compound, space group, method, isotropic shear modulus μ (Hill approximation) [GPa], Young's modulus E in the Hill approximation [GPa], C11 [GPa], C12 [GPa], C13 [GPa], C33 [GPa]
Sc5Rh4Sn, "P4/mmm, #123", PET-OMAD-S (machine-learned potential), 47.72, 125.5, 194.3, 69.93, 80.33, 165.1
MgSc2Pd3, "P4/mmm, #123", MACE-MPA-0 (machine-learned potential), 33.87, 90.64, 122.0, 83.14, 77.44, 120.2